orthorhombic Pd₃Sr₂As₃ (Immm, No. 71); DFT-r2SCAN; absorption of a small sphere in water (400 to 700 nm) 19 μm²/μm³; absorption of a small sphere in water (700 to 1350 nm) 9.2 μm²/μm³
Cs2ZrTe3 (Cmcm); r²SCAN+rVV10; energy above hull 0.0 meV/atom; cohesive energy 3.78 eV/atom; density 4.64 g/cm³; formation energy with spin-orbit coupling -1.263 eV/atom
HoMo2SbO9 (C2/c); DFT-r2SCAN; mean Bader charge (Ho) 2.34 e; mean Bader charge (Mo) 2.75 e; mean Bader charge (Sb) 2.02 e; mean Bader charge (O) -1.10 e
CrAsTe (P213); DFT-r2SCAN; elastic constant (C11) 164 GPa; elastic constant (C12) 33.2 GPa; elastic constant (C44) 49.1 GPa
monoclinic HfSe₂S (P2₁/m, No. 11); r²SCAN+rVV10; density 6.86 g/cm³
trigonal Zr₆FeLaCsCl₁₈ (P3̄1c, No. 163); r²SCAN+rVV10; mean Bader basin volume (Cs) 41.7 Å³; mean Bader basin volume (La) 21.3 Å³; mean Bader basin volume (Fe) 20.7 Å³; mean Bader basin volume (Zr) 13.2 Å³; mean Bader basin volume (Cl) 30.7 Å³
La2AgZn2 (P4/mbm); DFT-r2SCAN; permittivity at 633 nm (ε1) -11; permittivity at 633 nm (ε2) 18
triclinic C₁₆H₁₈ClNO₃ (P1̄, No. 2); r²SCAN+rVV10; energy above hull 194 meV/atom; cohesive energy 4.84 eV/atom; density 1.39 g/cm³